- Ni2SnBi (space group #156): r²SCAN theoretical density 10.22 g/cm³, mean distance to the closest neighbouring atom 2.592 Å, cell parameter a 4.022 Å, lattice parameter c 20.64 Å, mean distance between the nickel site and the 8 closest atoms 2.638 Å
- VO2 (space group #225): r²SCAN theoretical density 5.245 g/cm³, mean distance to the closest neighbouring atom 2.043 Å, cell parameter a 4.718 Å, mean distance between the vanadium site and the 8 closest atoms 2.043 Å; vs observed: VO2 (monoclinic, P21/c): density 4.65 g/cm³ (X-ray density)
- BeMg4Te5 (space group #82): PBEsol theoretical density 4.012 g/cm³, mean distance to the closest neighbouring atom 2.615 Å, cell parameter a 9.892 Å, lattice parameter c 6.296 Å, mean distance between the magnesium site and the 4 closest atoms 2.788 Å
- PbP (space group #164): rev-vdW-DF2 theoretical density 8.086 g/cm³, mean distance to the closest neighbouring atom 2.801 Å, cell parameter a 3.395 Å, lattice parameter c 9.801 Å, mean distance between the lead site and the 4 closest atoms 3.289 Å
- Mg2Pt9Pd (space group #123): r²SCAN theoretical density 17.46 g/cm³, mean distance to the closest neighbouring atom 2.770 Å, cell parameter a 3.922 Å, lattice parameter c 11.81 Å, mean distance between the palladium site and the 12 closest atoms 2.787 Å
- BeHgZn3Se5 (space group Imm2): PBEsol theoretical density 5.927 g/cm³, mean distance to the closest neighbouring atom 2.410 Å, cell parameter a 3.957 Å, lattice constant b 3.957 Å, lattice parameter c 28.65 Å, mean distance between the selenium site and the 4 closest atoms 2.447 Å
- IrCu3Al4 (space group #123): r²SCAN theoretical density 7.812 g/cm³, mean distance to the closest neighbouring atom 2.560 Å, cell parameter a 2.992 Å, lattice parameter c 11.65 Å, mean distance between the iridium site and the 8 closest atoms 2.589 Å
- FeCo2NiPd (space group #1): PBEsol theoretical density 9.786 g/cm³, mean distance to the closest neighbouring atom 2.446 Å
- beta-oxygen (O), under biaxial strain of -1% in the (0001) plane: HSE06+D3 theoretical density 1.417 g/cm³, strain along the (0001) plane normal 0.421 %; vs observed: unstrained O2 (β, R-3m): density 1.495 g/cm³ (crystallographic)
- ScPd4ZnGa2 (space group #119): r²SCAN theoretical density 9.277 g/cm³, mean distance to the closest neighbouring atom 2.659 Å, cell parameter a 6.230 Å, lattice parameter c 12.46 Å
- ZrSn3Se8 (space group Cm): r2SCAN+D3(BJ) theoretical density 5.681 g/cm³, mean distance to the closest neighbouring atom 2.699 Å, cell parameter a 25.70 Å, lattice constant b 3.809 Å, lattice parameter c 6.651 Å, β angle of the conventional unit cell 104.4 °
- C5H8Cl8Ta2O5 (space group P21/c): r2SCAN+D3(BJ) theoretical density 2.973 g/cm³, mean distance to the closest neighbouring atom 1.565 Å, cell parameter a 8.804 Å, lattice constant b 15.31 Å, lattice parameter c 13.58 Å, β angle of the conventional unit cell 104.4 °
- Gd4SnPTe2 (space group Cmmm), P2/m order with 62% unlike pairs: PBEsol theoretical density 7.839 g/cm³, mean distance to the closest neighbouring atom 2.950 Å
- PbS2 (space group #14): r2SCAN+rVV10 theoretical density 5.873 g/cm³, mean distance to the closest neighbouring atom 2.394 Å, cell parameter a 7.263 Å, lattice constant b 19.45 Å, lattice parameter c 9.010 Å, β angle of the conventional unit cell 105.4 °
- Pb2H3I (space group #164): r²SCAN theoretical density 7.711 g/cm³, mean distance to the closest neighbouring atom 2.474 Å, cell parameter a 4.221 Å, lattice parameter c 7.597 Å, mean distance between the iodine site and the 14 closest atoms 3.665 Å
- LaSnSbO6 (space group #162): HSE06 theoretical density 6.066 g/cm³, mean distance to the closest neighbouring atom 2.060 Å, cell parameter a 5.334 Å, lattice parameter c 10.56 Å
- Ni3In2 (space group #164): r²SCAN theoretical density 8.701 g/cm³, mean distance to the closest neighbouring atom 2.502 Å, cell parameter a 4.102 Å, lattice parameter c 5.313 Å, average Ni-site bond length (first coordination sphere) 2.542 Å
- FrKMnF5 (space group #47): HSE06 theoretical density 4.174 g/cm³, mean distance to the closest neighbouring atom 2.189 Å, cell parameter a 4.194 Å, lattice constant b 5.827 Å, lattice parameter c 6.708 Å, mean distance between the potassium site and the 10 closest atoms 2.933 Å
- Pb4SrTe5 (space group #166): r²SCAN theoretical density 7.257 g/cm³, mean distance to the closest neighbouring atom 3.283 Å, cell parameter a 4.649 Å, lattice parameter c 57.01 Å, mean distance between the lead site and the 6 closest atoms 3.277 Å
- SrPb3 (space group #166): r²SCAN theoretical density 9.226 g/cm³, mean distance to the closest neighbouring atom 3.390 Å, cell parameter a 7.124 Å, lattice parameter c 26.14 Å, mean distance between the strontium site and the 12 closest atoms 3.598 Å
- CoPt2Al4 (space group #12): PBEsol theoretical density 9.051 g/cm³, mean distance to the closest neighbouring atom 2.445 Å, cell parameter a 13.02 Å, lattice constant b 2.853 Å, lattice parameter c 6.230 Å, β angle of the conventional unit cell 118.0 °
- In5Al2N3P4 (space group R3m): r²SCAN theoretical density 4.796 g/cm³, mean distance to the closest neighbouring atom 2.270 Å, cell parameter a 3.806 Å, lattice parameter c 65.75 Å, mean distance between the phosphorus site and the 4 closest atoms 2.411 Å
- Si5NbAl2C4 (space group P3m1): PBEsol theoretical density 4.129 g/cm³, mean distance to the closest neighbouring atom 2.126 Å, cell parameter a 2.927 Å, lattice parameter c 18.18 Å, average Si-site bond length (first coordination sphere) 2.045 Å
- Mg4ZnTe5 (space group #160): PBEsol theoretical density 4.121 g/cm³, mean distance to the closest neighbouring atom 2.738 Å, cell parameter a 4.492 Å, lattice parameter c 55.39 Å, mean distance between the tellurium site and the 4 closest atoms 2.758 Å
- VCrP (space group #162): r²SCAN theoretical density 5.231 g/cm³, mean distance to the closest neighbouring atom 2.200 Å, cell parameter a 5.521 Å, lattice parameter c 9.660 Å, mean distance between the phosphorus site and the 6 closest atoms 2.322 Å
- C10H6Br2N4 (space group #2): HSE06+D3 theoretical density 2.032 g/cm³, mean distance to the closest neighbouring atom 1.236 Å, cell parameter a 5.086 Å, lattice constant b 9.541 Å, lattice parameter c 12.54 Å, average Br-site bond length (first coordination sphere) 1.870 Å
- CaInF6 (space group Fm-3m), -3% biaxial strain in the (001) plane: r²SCAN theoretical density 2.919 g/cm³, mean distance to the closest neighbouring atom 2.061 Å, d_min(Ca–first shell) 2.163 Å, longest Ca–X distance (X = first-shell neighbor) 2.262 Å, strain along the (001) plane normal 0.738 %
- Hf3TiC2S2 (space group P-6m2): r²SCAN theoretical density 9.792 g/cm³, mean distance to the closest neighbouring atom 2.345 Å, cell parameter a 3.338 Å, lattice parameter c 23.60 Å
- Cu4ZnPb (space group #2): r²SCAN theoretical density 9.828 g/cm³, mean distance to the closest neighbouring atom 2.549 Å, cell parameter a 3.434 Å, lattice constant b 4.564 Å, lattice parameter c 6.480 Å, mean distance between the lead site and the 12 closest atoms 2.944 Å
- YNiSe3 (space group #62): PBEsol theoretical density 6.597 g/cm³, mean distance to the closest neighbouring atom 2.510 Å, cell parameter a 6.060 Å, lattice constant b 9.044 Å, lattice parameter c 7.064 Å, mean distance between the selenium site and the 2 closest atoms 2.439 Å
- CsRbK2Ca4Bi4 (space group #107): HSE06 theoretical density 4.160 g/cm³, mean distance to the closest neighbouring atom 3.410 Å, cell parameter a 7.715 Å, lattice parameter c 17.34 Å, mean distance between the bismuth site and the 4 closest atoms 3.238 Å
- InSeBr (space group #11): r2SCAN+D3(BJ) theoretical density 5.342 g/cm³, mean distance to the closest neighbouring atom 2.672 Å, cell parameter a 6.310 Å, lattice constant b 4.015 Å, lattice parameter c 6.720 Å, β angle of the conventional unit cell 92.14 °; vs observed: InSeBr (CdCl2 type, R-3m): density 5.11 g/cm³ (experimental density, not X-ray)